compound  system  functional  remark  result
amorphous InGaZnO4  O atom (neighbours Ga at 1.80 Å (which has 4 O), Zn at 1.86 Å (4 O), Zn at 1.94 Å (4 O); 2.52 Å from the defect) at an O vacancy (charge +2; the missing O was bonded to 1 In, 1 Ga and 1 Zn; nearest metals In at 1.7 Å, Zn at 2.1 Å, Zn at 3.0 Å, Ga at 3.1 Å and Ga at 3.4 Å), 1 eV broadening, energy scale calibrated to ZnO's measured peak  LAK with a full core hole on r2SCAN geometries  such values missed their lab check; a learned potential made the glass; includes a lasting rearrangement of the glass  leading-edge position of the O K-edge XAS at σ_abs = 0.25 Mb 532.09 eV; O K-edge absorption centroid position in the 528–548 eV window 538.67 eV; energy of the 1st of 4 peaks in the oxygen K-edge X-ray absorption spectrum 535.1 eV; energy position of oxygen K-edge XANES peak 2 of 4 536.7 eV; energy of the 3rd of 4 peaks in the O K-edge XAS spectrum 542.1 eV; oxygen K-edge absorption peak energy (4th of 4 peaks) 546.6 eV
amorphous mixed oxide of indium, gallium and zinc in the atomic proportions 10:1:1  O atom (neighbours In at 2.07 Å (which has 5 O), In at 2.12 Å (5 O), In at 2.16 Å (5 O); 2.6 Å from the defect) at an O vacancy (charge +2; the missing O was bonded to 3 In and 1 Zn; nearest metals Zn at 2.3 Å, In at 2.3 Å, In at 2.4 Å, In at 2.7 Å and Zn at 3.1 Å), broadening = 1 eV, energy calibrated to expt. ZnO peak  r2SCAN with a full core hole  such values missed their lab check; a learned potential made the glass  leading-edge position of the O K-edge XAS at σ_abs = 0.25 Mb 530.65 eV; O K-edge absorption centroid position in the 528–548 eV window 538.50 eV; energy of the 1st of 2 peaks in the oxygen K-edge X-ray absorption spectrum 532.3 eV; energy position of oxygen K-edge XANES peak 2 of 2 539.4 eV
amorphous InGaO_x (In/Ga = 1/1)  O atom (neighbours Ga at 1.85 Å (which has 5 O), In at 2.07 Å (5 O), In at 2.09 Å (6 O)), pristine structure from quench run 2, 1 eV line broadening, absolute energy scale set by the measured peak of ZnO  r2SCAN with a full core hole  such values missed their lab check; a learned potential made the glass  leading-edge position of the O K-edge XAS at σ_abs = 0.25 Mb 531.51 eV; O K-edge absorption centroid position in the 528–548 eV window 538.94 eV; energy of the 1st of 4 peaks in the oxygen K-edge X-ray absorption spectrum 533.0 eV; energy position of oxygen K-edge XANES peak 2 of 4 538.4 eV; energy of the 3rd of 4 peaks in the O K-edge XAS spectrum 540.4 eV; oxygen K-edge absorption peak energy (4th of 4 peaks) 546.1 eV